{"compound": "BaAgSn3 (001) surface", "space_group": "I4mm", "system": "terminated by a half-occupied layer of Ba, with Ag beneath", "method": "r²SCAN", "work function Φ [eV]": 1.55}
{"compound": "YIrGe2 (103) surface", "space_group": "Immm", "system": "YGe2-terminated, with 2 Ge beneath", "method": "r²SCAN", "work function Φ [eV]": 3.98}
{"compound": "Sm5Tl3 (100) surface", "space_group": "I4/mcm", "system": "Sm-terminated, with Tl beneath", "method": "r²SCAN", "work function Φ [eV]": 3.37}
{"compound": "SrIrP (111) surface", "space_group": "P213", "system": "Ir-terminated, with 3 P beneath", "method": "r²SCAN", "work function Φ [eV]": 3.99}
{"compound": "Sc4P3S (110) surface", "space_group": "Cmmm", "system": "terminated by a half-occupied layer of PS, with 2 Sc beneath", "method": "r²SCAN", "work function Φ [eV]": 4.98}
{"compound": "C15 ScAl2 (100) surface", "space_group": "Fd-3m", "system": "Sc-terminated, with 2 Al beneath", "method": "r²SCAN", "work function Φ [eV]": 3.15}
{"compound": "TiMnPd6 (100) surface", "space_group": "P4/mmm", "system": "terminated by 4 Pd, with TiMnPd2 beneath", "method": "r²SCAN", "work function Φ [eV]": 4.76}
{"compound": "Ca5Pd2Au (110) surface", "space_group": "I4/mcm", "system": "terminated by a half-occupied layer of Ca4Pd2, with Pd beneath", "method": "r²SCAN", "work function Φ [eV]": 2.73}
{"compound": "NbSn2", "space_group": "Fddd", "system": "(001) surface, ending in Sn over Nb", "method": "r²SCAN", "work function Φ [eV]": 4.34}
{"compound": "Dy2Au2In (110) surface", "space_group": "P4/mbm", "system": "Dy-terminated, with 2 In beneath", "method": "r²SCAN", "work function Φ [eV]": 3.57}
{"compound": "CaHgPb (0001) surface", "space_group": "P63/mmc", "system": "terminated by a half-occupied layer of Ca, with HgPb beneath", "method": "r²SCAN", "work function Φ [eV]": 2.94}
{"compound": "Ni3Al7", "space_group": "Im-3m", "system": "(100) surface, ending in NiAl4 over Ni4Al4", "method": "r²SCAN", "work function Φ [eV]": 4.07}
{"compound": "Ba2AgSi3", "space_group": "Fddd", "system": "(010) surface, ending in Ag (out of AgSi2) over Si, 2 Si (out of AgSi2), 4 Ba, AgSi2, Si, Si, AgSi2 and 4 Ba", "method": "r²SCAN", "work function Φ [eV]": 3.90}
{"compound": "Mg3V2Al18 (111) surface", "space_group": "Fd-3m", "system": "Mg-terminated, with 3 Al beneath", "method": "r²SCAN", "work function Φ [eV]": 4.12}
{"compound": "YPdPtSi2 (112) surface", "space_group": "P4/nmm", "system": "PtSi-terminated, with Y2Pd2Si2 beneath", "method": "r²SCAN", "work function Φ [eV]": 4.22}
{"compound": "LuNi4Au (111) surface", "space_group": "F-43m", "system": "Au-terminated, with Ni beneath", "method": "r²SCAN", "work function Φ [eV]": 4.91}
{"compound": "Hf6C5N (010) surface", "space_group": "C2/m", "system": "Hf2CN-terminated, with Hf2C2 beneath", "method": "r²SCAN", "work function Φ [eV]": 3.26}
{"compound": "Sc5Si3 (10-11) surface", "space_group": "P63/mcm", "system": "Si-terminated, with Sc beneath", "method": "r²SCAN", "work function Φ [eV]": 3.40}
{"compound": "MnInCr4S8", "space_group": "F-43m", "system": "(111) surface, ending in half a plane of Cr over In", "method": "r²SCAN", "work function Φ [eV]": 4.70}
{"compound": "Heusler ScNi2Al (111) surface", "system": "Sc-terminated, with Ni beneath", "method": "r²SCAN", "work function Φ [eV]": 2.65}
{"compound": "Pd5Ga3 (100) surface", "space_group": "Pbam", "system": "Pd-terminated, with Ga beneath", "method": "r²SCAN", "work function Φ [eV]": 4.49}
{"compound": "ullmannite-type PdSbSe (100) surface", "system": "SbSe-terminated, with 2 Pd beneath", "method": "r²SCAN", "work function Φ [eV]": 4.89}
{"compound": "Ni3VTe2Se2 (001) surface", "space_group": "Cmm2", "system": "terminated by 2 Se, with 2 Ni beneath", "method": "r²SCAN", "work function Φ [eV]": 5.29}
{"compound": "Y3Zn4Si4 (010) surface", "space_group": "Immm", "system": "Y3Zn4Si4-terminated, with Y3Zn4Si4 beneath", "method": "r²SCAN", "work function Φ [eV]": 4.16}